Task: estimate the r²SCAN result for CsRbIrGe (#156).
Answer: volume per atom 36.8 Å3/atom

Task: estimate the r²SCAN result for K2CdSiO4 (#82).
Answer: volume per atom 15.8 Å3/atom

Task: estimate the r²SCAN result for NiCuSi (#62).
Answer: volume per atom 11.2 Å3/atom

Task: estimate the r²SCAN result for Lu2ScGa5O12 (#142).
Answer: volume per atom 11.1 Å3/atom

Task: estimate the r²SCAN result for La2NiSb (Pnma).
Answer: volume per atom 28.1 Å3/atom

Q: What does r²SCAN give for Ca2TiSnO6 (P21/c)?
A: The volume per atom is 11.8 Å3/atom.

Task: estimate the r²SCAN result for ZnIr2Se4 (#227).
Answer: volume per atom 20.7 Å3/atom

Task: estimate the r²SCAN result for LiCuNb2S4 (R-3m).
Answer: volume per atom 16.9 Å3/atom